Task: estimate the transition-state theory on r2SCAN+rVV10 (no better than guessing on published processes) result for the initial uptake of dimethylbis(methylcyclopentadienyl)hafnium with no inhibitor on bare Cu(111) versus methylated amorphous SiO2 (a model of SiOCH), with 2.8 Si-CH3 and 1.4 OH per nm² (precursor at 10 Pa) (remark: this method missed its lab check on sticking probabilities; first steps on ideal surfaces, not a film's selectivity; one patch of a glass that a learned potential made; the limits are for a further step that takes 1 s or no time; the slab may have a lower form; this approach missed its lab check on selectivity; uptake on Cu(111) may be too high).
Answer: lower estimate of log10 of the relative uptake rate, Cu(111) vs. SiOCH, at T = 150 °C -2.1, lower estimate of log10 of the relative uptake rate, Cu(111) vs. SiOCH, at T = 250 °C -1.3, lower estimate of log10 of the relative uptake rate, Cu(111) vs. SiOCH, at T = 350 °C -0.8, upper limit of log10(R_Cu(111)/R_SiOCH) for uptake at 150 °C 2.5, upper limit of log10(R_Cu(111)/R_SiOCH) for uptake at 250 °C 1.1 and upper limit of log10(R_Cu(111)/R_SiOCH) for uptake at 350 °C 1.0